Simulation summary

Formula  System  Theory  Remark  Result
Si(NH2)(OH)2-N(SiH3)2 + HF reaction in water (Si–N bond breaking, silicon nitride cluster model)  3 further explicit waters, etchant at 1 mol/L, an alternative to the lowest path found, associative path  ωB97M-V/SMD//B3LYP-D4  this method missed its lab check; ωB97M-V's Si-N barriers are far below those from measured etch rates  maximum Gibbs energy rise from the reactants or any minimum to a later transition state at 25 °C 77.8 kJ mol⁻¹
the aqueous cleavage of the Si-O bond of Si(OH)2F-OSi(OH)3 (a cluster model of SiO2) by water (helped by HF)  3 further explicit waters, etchant at 1 mol/L, associative path  r²SCAN-D4/SMD//B3LYP-D4  this method missed its lab check  maximum Gibbs energy rise from the reactants or any minimum to a later transition state at 25 °C 65.9 kJ mol⁻¹; per-bond log10 TST rate (rate in s⁻¹) for 1 M etchant at T = 25 °C 1.2
HF-mediated Si–O bond scission in aqueous Si(OH)3-OHf(OH)3 (a molecular model of hafnium silicate)  3 further explicit waters, etchant at 1 mol/L, associative path  LC-ωPBE-D3(BJ)/SMD//B3LYP-D4  this method missed its lab check; the metal has fewer neighbors than in many solids, so may react far more easily than its film; the metal may hold too few waters; forms with a further bridge, which can be much lower, were left out  maximum Gibbs energy rise from the reactants or any minimum to a later transition state at 25 °C 61.1 kJ mol⁻¹; per-bond log10 TST rate (rate in s⁻¹) for 1 M etchant at T = 25 °C 2.1
the aqueous cleavage of the Ga-As bond of Ga(OH)2(H2O)-AsH2 (a cluster model of GaAs) by OH⁻  4 further explicit waters, etchant at 1 mol/L, hydrolysis  PBE0-D3(BJ)/SMD//B3LYP-D4  this method missed its lab check; rough, as its top isn't a saddle; the metal has fewer neighbors than in many solids, so may react far more easily than its film; the metal may hold too few waters; ωB97M-V's barriers on metals are below measured ones  maximum Gibbs energy rise from the reactants or any minimum to a later transition state at 25 °C 83.1 kJ mol⁻¹; per-bond log10 TST rate (rate in s⁻¹) for 1 M etchant at T = 25 °C -1.8
aqueous oxidation of the Si-P bond of SiH2(OH)-PH2 (a cluster model of phosphorus-doped silicon) by peracetic acid  3 further explicit waters, etchant at 1 mol/L, an alternative to the lowest path found, multistep oxidation  ωB97M-V/C-PCM//B3LYP-D4  this method missed its lab check  maximum Gibbs energy rise from the reactants or any minimum to a later transition state at 25 °C 92.4 kJ mol⁻¹
the aqueous cleavage of the Si-O bond of Si(OSiH3)2F-OSiH3 (a cluster model of SiO2) by F⁻  3 further explicit waters, etchant at 1 mol/L, associative path  LC-ωPBE-D3(BJ)/SMD//B3LYP-D4  this method missed its lab check  maximum Gibbs energy rise from the reactants or any minimum to a later transition state at 25 °C 81.4 kJ mol⁻¹; per-bond log10 TST rate (rate in s⁻¹) for 1 M etchant at T = 25 °C -1.5
breaking of the Si–N bond by two molecules of aqueous HF in a SiF3-N(SiH3)2 cluster representing silicon nitride  3 further explicit waters, etchant at 1 mol/L, its parts already together, associative path  ωB97M-V/SMD//B3LYP-D4  this method missed its lab check; ωB97M-V's Si-N barriers are far below those from measured etch rates  maximum Gibbs energy rise from the reactants or any minimum to a later transition state at 25 °C 39.4 kJ mol⁻¹; log10 k (Eyring, per bond, k in s⁻¹, 25 °C, 1 M preassociated etchant) 5.9
the aqueous cleavage of the Si-Si bond of Si(SiH3)2(OH)-SiH3 (a cluster model of silicon) by F⁻  1 further explicit water, etchant at 1 mol/L, associative path  LC-ωPBE-D3(BJ)/SMD//B3LYP-D4  this method missed its lab check; B3LYP-D4 and ωB97M-V disagree, so the saddle may be misplaced; with so few waters the separated reactants lie too high, so the etchant seems too reactive  maximum Gibbs energy rise from the reactants or any minimum to a later transition state at 25 °C 52.1 kJ mol⁻¹; per-bond log10 TST rate (rate in s⁻¹) for 1 M etchant at T = 25 °C 3.7
the aqueous cleavage of the Ge-H bond of GeH(SiH3)(OH)-H (a cluster model of SiGe) by OH⁻  3 further explicit waters, etchant at 1 mol/L, associative path  DLPNO-CCSD(T)/CBS//B3LYP-D4 plus ωB97M-V/SMD solvation  this method missed its lab check; rough, as its top isn't a saddle; ωB97M-V's barriers for Ge and SiGe are far above those from measured etch rates  maximum Gibbs energy rise from the reactants or any minimum to a later transition state at 25 °C 112.8 kJ mol⁻¹; per-bond log10 TST rate (rate in s⁻¹) for 1 M etchant at T = 25 °C -7.0
aqueous oxidation of the Si-H bond of Si(SiH3)3-H (a cluster model of silicon) by H2O2 with F⁻  3 further explicit waters, etchant at 1 mol/L, its parts already together, a second alternative to the lowest path found, one-step oxidation  ωB97M-V/SMD//B3LYP-D4  this method missed its lab check  maximum Gibbs energy rise from the reactants or any minimum to a later transition state at 25 °C 137.1 kJ mol⁻¹
HF2⁻-induced Si–C bond scission in Si(OH)F2–CH3 (low-k OSG cluster model) in aqueous solution  3 further explicit waters, etchant at 1 mol/L, an alternative to the lowest path found, associative path  r²SCAN-D4/SMD//B3LYP-D4  this method missed its lab check  maximum Gibbs energy rise from the reactants or any minimum to a later transition state at 25 °C 120.6 kJ mol⁻¹
reaction in which aqueous H2O2 oxidizes the silicon–silicon bond of the SiH2(OH)-Si(GeH3)3 cluster model for SiGe  3 further explicit waters, etchant at 1 mol/L, a second alternative to the lowest path found, multistep oxidation  PBE0-D3(BJ)/SMD//B3LYP-D4  this method missed its lab check  maximum Gibbs energy rise from the reactants or any minimum to a later transition state at 25 °C 86.5 kJ mol⁻¹
Si-Si cleavage reaction between F⁻(aq) and the Si(OH)2F-SiH3 cluster model of silicon  3 further explicit waters, etchant at 1 mol/L, associative path  LC-ωPBE-D3(BJ)/SMD//B3LYP-D4  this method missed its lab check  maximum Gibbs energy rise from the reactants or any minimum to a later transition state at 25 °C 76.4 kJ mol⁻¹; per-bond log10 TST rate (rate in s⁻¹) for 1 M etchant at T = 25 °C -0.6
OH⁻-induced Si–O bond scission in Si(CH3)2(OH)–OSi(OH)3 (low-k OSG cluster model) in aqueous solution  3 further explicit waters, etchant at 1 mol/L, associative path  LC-ωPBE-D3(BJ)/SMD//B3LYP-D4  this method missed its lab check  maximum Gibbs energy rise from the reactants or any minimum to a later transition state at 25 °C 83.0 kJ mol⁻¹; per-bond log10 TST rate (rate in s⁻¹) for 1 M etchant at T = 25 °C -1.8
aqueous-phase scission of the tin–oxygen bond in Sn(OH)3-OSn(OH)3 (a molecular model for SnO2) by NH3  3 further explicit waters, etchant at 1 mol/L, a path on which the metal first binds the new group  ωB97M-V/C-PCM//B3LYP-D4  this method missed its lab check; the metal has fewer neighbors than in many solids, so may react far more easily than its film; the metal may hold too few waters; ωB97M-V's barriers on metals are below measured ones; forms with a further bridge, which can be much lower, were left out  maximum Gibbs energy rise from the reactants or any minimum to a later transition state at 25 °C 59.5 kJ mol⁻¹; per-bond log10 TST rate (rate in s⁻¹) for 1 M etchant at T = 25 °C 2.4
the aqueous cleavage of the Si-N bond of Si(NH2)2(OH)-NHSiH3 (a cluster model of silicon nitride) by two HF  3 further explicit waters, etchant at 1 mol/L, its parts already together, associative path  LC-ωPBE-D3(BJ)/SMD//B3LYP-D4  this method missed its lab check; probably overstates the barrier, as another protonated group would leave first; ωB97M-V's Si-N barriers are far below those from measured etch rates  maximum Gibbs energy rise from the reactants or any minimum to a later transition state at 25 °C 54.3 kJ mol⁻¹; log10 k (Eyring, per bond, k in s⁻¹, 25 °C, 1 M preassociated etchant) 3.3
Hf–O scission in HfO2 by NH2OH(aq) (attacking atom: O, cluster model: Hf(OH)3-OHf(OH)3)  3 further explicit waters, etchant at 1 mol/L, an alternative to the lowest path found, a path on which the metal first binds the new group  r²SCAN-D4/SMD//B3LYP-D4  this method missed its lab check; the metal has fewer neighbors than in many solids, so may react far more easily than its film; the metal may hold too few waters; ωB97M-V's barriers on metals are below measured ones; forms with a further bridge, which can be much lower, were left out  maximum Gibbs energy rise from the reactants or any minimum to a later transition state at 25 °C 64.0 kJ mol⁻¹
aqueous-phase Ge–Si bond scission in the SiGe cluster model Ge(SiH3)(OH)2-SiH3 by HO2⁻ without O–O cleavage in the anion  3 further explicit waters, etchant at 1 mol/L, associative path  PBE0-D3(BJ)/SMD//B3LYP-D4  this method missed its lab check; ωB97M-V's barriers for Ge and SiGe are far above those from measured etch rates  maximum Gibbs energy rise from the reactants or any minimum to a later transition state at 25 °C 90.8 kJ mol⁻¹; per-bond log10 TST rate (rate in s⁻¹) for 1 M etchant at T = 25 °C -3.1
water-induced Y–O bond scission in aqueous Y(OH)F(H2O)-OY(OH)2(H2O) (a molecular model of Y2O3)  3 further explicit waters, in pure water, hydrolysis  r²SCAN-D4/SMD//B3LYP-D4  this method missed its lab check; the metal has fewer neighbors than in many solids, so may react far more easily than its film; the metal may hold too few waters; ωB97M-V's barriers on metals are below measured ones; forms with a further bridge, which can be much lower, were left out  maximum Gibbs energy rise from the reactants or any minimum to a later transition state at 25 °C 38.4 kJ mol⁻¹; log10(k_Eyring/s⁻¹) per bond at 25 °C in pure water 6.1
water-induced Si–N bond scission in aqueous Si(NH2)3-NHCH3 (a molecular model of SiCN)  3 further explicit waters, in pure water, associative path  PBE0-D3(BJ)/SMD//B3LYP-D4  this method missed its lab check; ωB97M-V's Si-N barriers are far below those from measured etch rates  maximum Gibbs energy rise from the reactants or any minimum to a later transition state at 25 °C 60.7 kJ mol⁻¹; log10(k_Eyring/s⁻¹) per bond at 25 °C in pure water 2.2
the aqueous cleavage of the Nb-O bond of NbO(OH)2-ONbO(OH)2 (a cluster model of Nb2O5) by water  3 further explicit waters, in pure water, hydrolysis  LC-ωPBE-D3(BJ)/SMD//B3LYP-D4  this method missed its lab check; the metal has fewer neighbors than in many solids, so may react far more easily than its film; the metal may hold too few waters; ωB97M-V's barriers on metals are below measured ones; forms with a further bridge, which can be much lower, were left out  maximum Gibbs energy rise from the reactants or any minimum to a later transition state at 25 °C 49.2 kJ mol⁻¹; log10(k_Eyring/s⁻¹) per bond at 25 °C in pure water 4.2
the aqueous cleavage of the Si-O bond of Si(OH)3-OSO2OH (a cluster model of SiO2 in sulfuric acid) by water (helped by H3PO4)  3 further explicit waters, etchant at 1 mol/L, an alternative to the lowest path found, associative path  ωB97M-V/SMD//B3LYP-D4  this method missed its lab check  maximum Gibbs energy rise from the reactants or any minimum to a later transition state at 25 °C 40.1 kJ mol⁻¹
aqueous-phase silicon–nitrogen bond hydrolysis assisted by H2SO4 in silicon nitride modeled as the Si(NH2)2F-NHSiH3 cluster  3 further explicit waters, etchant at 1 mol/L, its parts already together, an alternative to the lowest path found, associative path  ωB97M-V/C-PCM//B3LYP-D4  this method missed its lab check; ωB97M-V's Si-N barriers are far below those from measured etch rates  maximum Gibbs energy rise from the reactants or any minimum to a later transition state at 25 °C 86.8 kJ mol⁻¹
aqueous cleavage of the Si-O bond of Si(OH)2-O in the ring Si(OH)2O(Si(OH)2O)3 (a cluster model of SiO2) by HF with H3O⁺  3 further explicit waters, etchant at 1 mol/L, its parts already together, associative path  PBE0-D3(BJ)/SMD//B3LYP-D4  this method missed its lab check  maximum Gibbs energy rise from the reactants or any minimum to a later transition state at 25 °C 45.7 kJ mol⁻¹; log10 k (Eyring, per bond, k in s⁻¹, 25 °C, 1 M preassociated etchant) 4.8
combined attack of HF(aq) and H3O⁺(aq) that cleaves the Si–N bond in silicon nitride modeled as the cluster Si(NH2)3-NHSiH3  3 further explicit waters, etchant at 1 mol/L, its parts already together, an alternative to the lowest path found, associative path  ωB97M-V/C-PCM//B3LYP-D4  this method missed its lab check; ωB97M-V's Si-N barriers are far below those from measured etch rates  maximum Gibbs energy rise from the reactants or any minimum to a later transition state at 25 °C 74.3 kJ mol⁻¹
aqueous cleavage of the Ge-Si bond of Ge(OSiH3)2(SiH3)-SiH3 (a cluster model of SiGe under its native oxide) by F⁻  3 further explicit waters, etchant at 1 mol/L, associative path  ωB97M-V/SMD//B3LYP-D4  this method missed its lab check; B3LYP-D4 and ωB97M-V disagree, so the saddle may be misplaced; ωB97M-V's barriers for Ge and SiGe are far above those from measured etch rates  maximum Gibbs energy rise from the reactants or any minimum to a later transition state at 25 °C 130.3 kJ mol⁻¹; per-bond log10 TST rate (rate in s⁻¹) for 1 M etchant at T = 25 °C -10.0; per-bond log_10(k_TST/L mol⁻¹ s⁻¹) at 25 °C in the dilute limit -10.0
the aqueous cleavage of the Si-H bond of Si(GeH3)2(SiH3)-H (a cluster model of SiGe) by water  3 further explicit waters, in pure water, associative path  r²SCAN-D4/SMD//B3LYP-D4  this method missed its lab check  maximum Gibbs energy rise from the reactants or any minimum to a later transition state at 25 °C 118.5 kJ mol⁻¹; log10(k_Eyring/s⁻¹) per bond at 25 °C in pure water -8.0
the aqueous cleavage of the Si-O bond of SiF3-OSi(OSiH3)3 (a cluster model of SiO2) by HF  3 further explicit waters, etchant at 1 mol/L, associative path  PBE0-D3(BJ)/SMD//B3LYP-D4  this method missed its lab check  maximum Gibbs energy rise from the reactants or any minimum to a later transition state at 25 °C 34.8 kJ mol⁻¹; per-bond log10 TST rate (rate in s⁻¹) for 1 M etchant at T = 25 °C 6.7
combined attack of HF(aq) and H3O⁺(aq) that cleaves the Si–N bond in silicon nitride modeled as the cluster SiF3-NHSiH3  3 further explicit waters, etchant at 1 mol/L, its parts already together, an alternative to the lowest path found, associative path  LC-ωPBE-D3(BJ)/SMD//B3LYP-D4  this method missed its lab check; rough, as a constrained structure stands in for a saddle; the vibrations don't confirm a saddle; a structure keeps a stray imaginary mode; ωB97M-V's Si-N barriers are far below those from measured etch rates  maximum Gibbs energy rise from the reactants or any minimum to a later transition state at 25 °C 63.0 kJ mol⁻¹
aqueous cleavage of the Si-O bond of Si(CH3)3-OSi(OH)3 (a cluster model of a silylated oxide or low-k film) by HO2⁻ (keeping its O-O bond)  3 further explicit waters, etchant at 1 mol/L, associative path  r²SCAN-D4/SMD//B3LYP-D4  this method missed its lab check  maximum Gibbs energy rise from the reactants or any minimum to a later transition state at 25 °C 82.0 kJ mol⁻¹; per-bond log10 TST rate (rate in s⁻¹) for 1 M etchant at T = 25 °C -1.6
aqueous oxidation of the Si-H bond of SiH-H on an edge of a ten-atom cage cut from silicon and capped with H, as on a (100) face (a cluster model of silicon) by HO2⁻  3 further explicit waters, etchant at 1 mol/L, multistep oxidation  PBE0-D3(BJ)/SMD//B3LYP-D4  this method missed its lab check  maximum Gibbs energy rise from the reactants or any minimum to a later transition state at 25 °C 62.1 kJ mol⁻¹; per-bond log10 TST rate (rate in s⁻¹) for 1 M etchant at T = 25 °C 1.9
Si-O bond breaking (Zr silicate cluster: Si(OH)3-OZr(OH)3, etching species: OH⁻, solvent: water)  3 further explicit waters, etchant at 1 mol/L, an alternative to the lowest path found, associative path  LC-ωPBE-D3(BJ)/SMD//B3LYP-D4  this method missed its lab check; the metal has fewer neighbors than in many solids, so may react far more easily than its film; the metal may hold too few waters; forms with a further bridge, which can be much lower, were left out  maximum Gibbs energy rise from the reactants or any minimum to a later transition state at 25 °C 78.3 kJ mol⁻¹